{"formula": "F-43m SiC(110) on Fd-3m ZnGa2O4(110)", "xc": "r²SCAN+rVV10", "work per unit area to separate the interface into two free surfaces [J/m²]": 2.28, "shortest distance across the interface [Å]": 1.68, "interface dipole potential step ΔV [eV]": 0.846}
{"formula": "P-3m1 Mg3Sb2(0001) on P63/mmc WSe2(0001)", "xc": "r²SCAN+rVV10", "work per unit area to separate the interface into two free surfaces [J/m²]": 0.425, "shortest distance across the interface [Å]": 2.79, "interface dipole potential step ΔV [eV]": -0.859}
{"formula": "δ-Ni2Si(100)/tetragonal CuGaSe2(101) interface", "xc": "r²SCAN+rVV10", "remark": "this method failed a lab check: work of separation", "work per unit area to separate the interface into two free surfaces [J/m²]": 1.65}
{"formula": "P-3m1 Co2AlSi2(11-20) on P63/mmc Ru(0001)", "xc": "r²SCAN+rVV10", "work per unit area to separate the interface into two free surfaces [J/m²]": 4.41, "shortest distance across the interface [Å]": 2.37, "contact potential difference [eV]": -0.151}
{"formula": "MAX-phase Ti2AlN(0001)/trigonal CaZn2As2(0001) interface", "xc": "r²SCAN+rVV10", "remark": "this method failed a lab check: work of separation", "work per unit area to separate the interface into two free surfaces [J/m²]": 2.58}
{"formula": "orthorhombic Sb2S3(100)/β-Mg2Si(110) interface, fit 2", "xc": "r²SCAN+rVV10", "work per unit area to separate the interface into two free surfaces [J/m²]": 0.864, "shortest distance across the interface [Å]": 2.20, "interface dipole potential step ΔV [eV]": 0.933}
{"formula": "Ir(001)–Na2O(111) interface", "xc": "r²SCAN+rVV10", "remark": "this method failed a lab check: a work of adhesion's change between two substrates", "reversible work per unit area to separate the interface into two free surfaces [J/m²]": 0.830, "Wad (capped at 2γ_metal) [J/m²]": 0.834, "wetting angle θ [degrees]": 140}
{"formula": "α-Al(100)/tetragonal CuInSe2(110) interface, fit 2", "xc": "r²SCAN+rVV10", "remark": "this method failed a lab check: work of separation", "work per unit area to separate the interface into two free surfaces [J/m²]": 0.804}
{"formula": "tetragonal AgInS2(101)/monoclinic HfSe3(10-1) interface", "xc": "r²SCAN+rVV10", "work per unit area to separate the interface into two free surfaces [J/m²]": 0.395, "shortest distance across the interface [Å]": 2.66, "interface dipole potential step ΔV [eV]": 0.192}
{"formula": "cubic Ba2MgWO6(110)/tetragonal CuInS2(110) interface", "xc": "r²SCAN+rVV10", "work per unit area to separate the interface into two free surfaces [J/m²]": 0.669, "shortest distance across the interface [Å]": 2.06, "interface dipole potential step ΔV [eV]": -0.997}
{"formula": "I-42d ZnSnSb2(110) on P4mm BaTiO3(210)", "xc": "r²SCAN+rVV10", "work per unit area to separate the interface into two free surfaces [J/m²]": 0.765, "shortest distance across the interface [Å]": 2.04, "interface dipole potential step ΔV [eV]": 1.36}
{"formula": "ε-GaSe(0001)/hexagonal InGaO3(0001) interface", "xc": "r²SCAN+rVV10", "work per unit area to separate the interface into two free surfaces [J/m²]": 0.260, "shortest distance across the interface [Å]": 3.18, "interface dipole potential step ΔV [eV]": -0.302}
{"formula": "fcc Cu(100)/tetragonal Hf5Te4(110) interface", "xc": "r²SCAN+rVV10", "work per unit area to separate the interface into two free surfaces [J/m²]": 1.80, "shortest distance across the interface [Å]": 2.64, "contact potential difference [eV]": 1.09}
{"formula": "trigonal SrZn2As2(0001)/cubic Rb2TeCl6(111) interface", "xc": "r²SCAN+rVV10", "work per unit area to separate the interface into two free surfaces [J/m²]": 0.352, "shortest distance across the interface [Å]": 2.90, "interface dipole potential step ΔV [eV]": 0.939}
{"formula": "P-3m1 ZrTe2(0001) on Fm-3m TaN(100)", "xc": "r²SCAN+rVV10", "work per unit area to separate the interface into two free surfaces [J/m²]": 1.02, "shortest distance across the interface [Å]": 2.92, "contact potential difference [eV]": 1.92}
{"formula": "trigonal Ag2F(10-10)/AlB2-type ThNi2(10-11) interface", "xc": "r²SCAN+rVV10", "work per unit area to separate the interface into two free surfaces [J/m²]": 3.09, "shortest distance across the interface [Å]": 2.19, "contact potential difference [eV]": 1.61}